{"compound": "I-4 Cu2ZnSnSe4(100) covered by P4/nmm NdSF(001)", "method": "r²SCAN+rVV10", "interfacial work of separation [J/m2]": 0.43, "shortest nearest-neighbor distance across the interface [angstrom]": 3.13, "interface dipole potential step ΔV [eV]": 0.60}
{"compound": "Cmc21 Si2N2O(110) covered by R-3c RhF3(01-12)", "method": "r²SCAN+rVV10", "interfacial work of separation [J/m2]": 2.09, "shortest nearest-neighbor distance across the interface [angstrom]": 1.75, "interface dipole potential step ΔV [eV]": 1.37}
{"compound": "Pm-3m HfRu(110) on P63/mmc MgMoN2(0001)", "method": "r²SCAN+rVV10", "remark": "this method failed a lab check: work of separation", "interfacial work of separation [J/m2]": 1.90}
{"compound": "P-3m1 BaMg2Sb2(0001) covered by R-3 ScCl3(0001)", "method": "r²SCAN+rVV10", "interfacial work of separation [J/m2]": 0.22, "shortest nearest-neighbor distance across the interface [angstrom]": 2.82, "interface dipole potential step ΔV [eV]": 0.16}
{"compound": "F-43m AlAs(110) covered by Fm-3m PbS(100)", "method": "r²SCAN+rVV10", "interfacial work of separation [J/m2]": 0.62, "shortest nearest-neighbor distance across the interface [angstrom]": 2.29, "interface dipole potential step ΔV [eV]": -1.52}
{"compound": "Pnma MoGe2(001) on P63/mmc Ti3SiC2(0001)", "method": "r²SCAN+rVV10", "interfacial work of separation [J/m2]": 3.85, "shortest nearest-neighbor distance across the interface [angstrom]": 2.51, "CPD [eV]": -0.55}
{"compound": "Pmc21 AlInN2(010) [wurtzite (10-10)] covered by P6/mmm NbAu2(10-10)", "method": "r²SCAN+rVV10", "remark": "this method failed a lab check: work of separation", "interfacial work of separation [J/m2]": 3.61}
{"compound": "P63/mmc MoS2(0001) covered by P42/nmc HfO2(101)", "method": "r²SCAN+rVV10", "interfacial work of separation [J/m2]": 0.36, "shortest nearest-neighbor distance across the interface [angstrom]": 2.92, "interface dipole potential step ΔV [eV]": 0.03}